LiSmCu2P2 (P-3m1) | the free ion's multiplets | μ_eff (free f ion, 300 K) 1.6 μB
BaSm4Si3O12Se (P6_3, #173) | the free ion's multiplets | μ_eff (free f ion, 300 K) 1.6 μB
PrScO3 (Pnma) | the free ion's multiplets | μ_eff (free f ion, 300 K) 3.6 μB